First-principles data

substitutional Ir at a top-layer Si site of Co/Si-terminated CoSi(100)
functional: BEEF-vdW on rescaled rev-vdW-DF2 geometries
remark: the same calculation in rev-vdW-DF2 missed its lab check on pure metals
segregation energy E_seg with respect to the same type of site at a depth of 4.4 Å (negative if this site is favoured): -0.64 eV

N-terminated (10-11) surface of epsilon-phase TaN containing one In-on-Ta point defect at a depth of 0.6 Å, In displaced from the lattice site after relaxation
functional: r2SCAN+rVV10 on rescaled rev-vdW-DF2 geometries
remark: the same calculation in rev-vdW-DF2 missed its lab check on pure metals; reference state: metastable, as a structure with a displaced host atom lies lower
segregation energy E_seg with respect to the same type of site at a depth of 3.7 Å (negative if this site is favoured): -3.81 eV

gold (Au) (Fm-3m, cubic), substitutional Y solute on the Au site at a coherent (111) twin boundary
functional: PBEsol on rescaled r2SCAN geometries (VASP)
remark: not checked against measurements
E_seg at the site nearest the fault plane, negative for binding: 0.000 eV
segregation energy at the lowest-energy site near the fault (negative = bound): -0.026 eV

one Cu-for-Al substitution 2.9 Å deep in NiAl(100) with Al termination
functional: BEEF-vdW on rescaled rev-vdW-DF2 geometries
remark: the same calculation in rev-vdW-DF2 missed its lab check on pure metals
segregation energy E_seg with respect to the same type of site at a depth of 5.7 Å (negative if this site is favoured): -0.21 eV

titanium mononitride (TiN) (Fm-3m, cubic), V dopant at an Ti lattice site, cation-plane coherent TB on (111),
functional: PBEsol on r2SCAN geometries
remark: not checked against measurements; this method finds another magnetic state
E_seg at the site nearest the fault plane, negative for binding: -0.119 eV
segregation energy on the site near the fault that is lowest in r2SCAN but not in this method, negative if bound: 0.064 eV

zirconium (Zr) (P63/mmc, hexagonal), Pt substituting for Zr at the I2 intrinsic stacking fault on (0001)
functional: PBEsol on r2SCAN geometries
remark: not checked against measurements
E_seg at the site nearest the fault plane, negative for binding: 0.022 eV
segregation energy at the lowest-energy site near the fault (negative = bound): -0.176 eV

Ti (P63/mmc), Ag on Ti's site at the top of the slip by 1/3[-12-10] on (10-10)
functional: RPBE on r2SCAN geometries
remark: not checked against measurements
E_seg at the site nearest the fault plane, negative for binding: -0.016 eV
segregation energy at the lowest-energy site near the fault (negative = bound): -0.211 eV

one substitutional bromine atom on the titanium sublattice 2.8 Å beneath the Si/Ti-terminated (131) facet of TiSi2 in the C54 structure, a < b < c setting, Br relaxes off-site
functional: r2SCAN+rVV10 on rescaled rev-vdW-DF2 geometries
remark: the same calculation in rev-vdW-DF2 missed its lab check on pure metals; a host atom moved far off its site; metastable, as a structure with a displaced host atom lies over 1 eV lower; reference state: a host atom moved far off its site; reference state: metastable, as a structure with a displaced host atom lies lower
segregation energy E_seg with respect to the same type of site at a depth of 4.6 Å (negative if this site is favoured): -0.10 eV